## Ba₂CoAuN [P4/mmm], -0.5% isotropic strain within the (001) plane
PET-OMat-S (machine-learned potential) results
strain energy: 0.493 meV/atom
average in-plane stress (σxx + σyy)/2 (tensile > 0): -0.658 GPa

## ZrAgZn [P6̄2m], [0001], [11̄00] shear strain component = +2.4%
PET-MAD-S 1.6 (machine-learned potential) results
strain energy: 1.527 meV/atom
τ_shear: 1.119 GPa

## Pb₂MgCdSn₂Se₆ [C2], -1.5% isotropic strain within the (010) plane
r2SCAN results
strain energy: 3.942 meV/atom
average in-plane stress (σxx + σyy)/2 (tensile > 0): -1.571 GPa

## Ag₄CuCl₅ [R3m], +1.6% isotropic strain within the (0001) plane
PET-MAD-S 1.6 (machine-learned potential) results
strain energy: 0.911 meV/atom
average in-plane stress (σxx + σyy)/2 (tensile > 0): 0.375 GPa

## SrCaMg₄Al₄N₈ [P1], +1.5% isotropic strain within the (001) plane
PBEsol results
strain energy: 4.246 meV/atom
average in-plane stress (σxx + σyy)/2 (tensile > 0): 3.769 GPa

## LaRh₂O₆ [P3̄1m], +1.2% isotropic strain within the (101̄0) plane
MACE-MPA-0 (machine-learned potential) results
strain energy: 2.208 meV/atom
average in-plane stress (σxx + σyy)/2 (tensile > 0): 2.131 GPa

## Al₃NbMo₄ [P4/mmm], -1.5% isotropic strain within the (100) plane
PET-OMat-S (machine-learned potential) results
strain energy: 8.967 meV/atom
average in-plane stress (σxx + σyy)/2 (tensile > 0): -6.152 GPa

## Hf₃AuN [Pm3̄m], +1% isotropic strain within the (110) plane
PET-OMat-S (machine-learned potential) results
strain energy: 2.804 meV/atom
average in-plane stress (σxx + σyy)/2 (tensile > 0): 2.614 GPa

## Mg2TiSiN4 [Pmn21], +1% biaxial strain in the (001) plane
r2SCAN results
strain energy: 1.958 meV/atom
average in-plane stress (σxx + σyy)/2 (tensile > 0): 2.850 GPa

## Ag₄SnSiS₂Te₄ [Cm], uniaxially strained by +3.6% along [010]
PBEsol results
strain energy: 3.686 meV/atom
uniaxial stress (tension positive): 1.236 GPa

## Ta₇Mo [I4/mmm], +1% isotropic strain within the (001) plane
EAM (force field) results
strain energy: 2.618 meV/atom
average in-plane stress (σxx + σyy)/2 (tensile > 0): 2.378 GPa

## Y₆Si₂PTe₃ [C2/m], +2% isotropic strain within the (001) plane
PET-OMat-S (machine-learned potential) results
strain energy: 7.324 meV/atom
average in-plane stress (σxx + σyy)/2 (tensile > 0): 2.133 GPa

## Ba₂ZrS₂Te₂ [I4/mmm], uniaxially strained by -3% along [001]
SevenNet-0 (machine-learned potential) results
strain energy: 4.276 meV/atom
uniaxial stress (tension positive): -1.434 GPa

## D019 Ti₃Al, -2.4% isotropic strain within the (101̄0) plane
r2SCAN results
strain energy: 13.98 meV/atom
average in-plane stress (σxx + σyy)/2 (tensile > 0): -5.779 GPa

## LuNi₅ [P6/mmm], uniaxially strained by +1% along [0001]
HSE06 results
remark: doubtful
strain energy: 0.944 meV/atom
uniaxial stress (tension positive): 2.206 GPa

## scheelite SrWO4 [I41/a], +4.5% shear strain between [001] and [100]
r2SCAN results
strain energy: 3.245 meV/atom
τ_shear: 1.544 GPa

## ZB InP, [001], [110] shear strain component = +6.75%
GFN1-xTB (tight binding) results
strain energy: 12.74 meV/atom
τ_shear: 2.292 GPa

## Sb₄Te₃ [R3̄m], -0.75% isotropic strain within the (0001) plane
rev-vdW-DF2 results
strain energy: 0.828 meV/atom
average in-plane stress (σxx + σyy)/2 (tensile > 0): -0.535 GPa

## MgZn₂O₃ [I4̄m2], -1% isotropic strain within the (110) plane
PBEsol results
strain energy: 0.820 meV/atom
average in-plane stress (σxx + σyy)/2 (tensile > 0): -1.037 GPa

## K2BaMnV2O8 [P-3m1], +2% biaxial strain in the (11-20) plane, other dimensions held
MACE-MPA-0 (machine-learned potential) results
strain energy: 5.099 meV/atom
average in-plane stress (σxx + σyy)/2 (tensile > 0): 2.457 GPa

## LaNiSnSi [Cmcm], [100], [010] shear strain component = +5.4%
SevenNet-0 (machine-learned potential) results
strain energy: 3.155 meV/atom
τ_shear: 0.914 GPa

## ZnSnP14 [Pnma], +3% uniaxial strain along [010], other dimensions held
PET-MAD-S 1.6 (machine-learned potential) results
strain energy: 8.676 meV/atom
uniaxial stress (tension positive): 4.295 GPa

## Co₂Cu₃NiAl₆ [Pm], uniaxially strained by +1.5% along [001]
PET-OMat-S (machine-learned potential) results
strain energy: 1.509 meV/atom
uniaxial stress (tension positive): 2.638 GPa

## sigma-Ta₂Al [P4₂/mnm], +1.2% isotropic strain within the (110) plane
PET-OMAD-S (machine-learned potential) results
strain energy: 4.832 meV/atom
average in-plane stress (σxx + σyy)/2 (tensile > 0): 3.760 GPa

## Ba₂SnGeO₆ [P4/mmm], -1.2% isotropic strain within the (001) plane
rSCAN results
strain energy: 4.252 meV/atom
average in-plane stress (σxx + σyy)/2 (tensile > 0): -4.165 GPa

## TiRuRhAl [F4̄3m], biaxially strained by +2.4% in the (110) plane, cell otherwise fixed
MS0 results
strain energy: 24.35 meV/atom
average in-plane stress (σxx + σyy)/2 (tensile > 0): 11.58 GPa

## Zr₄N₂O₅ [I4cm], biaxially strained by +2% in the (110) plane, cell otherwise fixed
PBEsol results
strain energy: 14.48 meV/atom
average in-plane stress (σxx + σyy)/2 (tensile > 0): 9.390 GPa

## Bi₃SbSeTe₅ [Pm], -0.5% isotropic strain within the (001) plane
GFN1-xTB (tight binding) results
strain energy: 0.293 meV/atom
average in-plane stress (σxx + σyy)/2 (tensile > 0): -0.312 GPa

## NbVO5 [Cc], +1% uniaxial strain along [010]
PET-OMAD-S (machine-learned potential) results
strain energy: 0.517 meV/atom
uniaxial stress (tension positive): 1.388 GPa

## MoN [P6₃/mmc], uniaxially strained by +0.8% along [11̄00]
PET-OMat-S (machine-learned potential) results
strain energy: 0.928 meV/atom
uniaxial stress (tension positive): 3.667 GPa

## CaAl₂As₂ [R3̄m], [11̄00], [112̄0] shear strain component = +3.6%
PET-OMat-S (machine-learned potential) results
strain energy: 4.505 meV/atom
τ_shear: 1.698 GPa

## HfZrV₆Ge₄ [Amm2], +1.2% isotropic strain within the (001) plane
HSE06 results
strain energy: 4.366 meV/atom
average in-plane stress (σxx + σyy)/2 (tensile > 0): 3.798 GPa